DFT results

Task: estimate the PBEsol ΔSCF on r2SCAN geometries result for a Se atom occupying an O lattice site in baddeleyite-type HfO2 (charge 0, on the O site with 3 Hf at 2.04 to 2.14 Å, atom: Hf with 6 O at 2.03 to 2.26 Å and 1 Se at 2.65 Å, 2.6 Å from the defect) (remark: such values missed their lab check, which had only other elements; the frozen core may make Hf's shifts 10 to 20% too large).
Answer: Hf 4f BE shift vs. pristine crystal -0.07 eV

Task: estimate the r2SCAN ΔSCF on HSE06 geometries result for a Hf atom (bonded to 6 O at 1.92 to 2.58 Å; 2.2 Å from the defect's centre; 4.7 Å into the amorphous HfO2 from the interface) at an O vacancy (charge +2; 5.5 Å into the amorphous HfO2 from the interface) in a stack of HfO2 on SiO2 (both amorphous) (remark: atoms' shifts narrowly missed their lab check; one small model of the interface; the frozen core made Hf's shifts 21% too large in test molecules).
Answer: Hf 4f core-level shift relative to the same atom in the defect-free structure 0.61 eV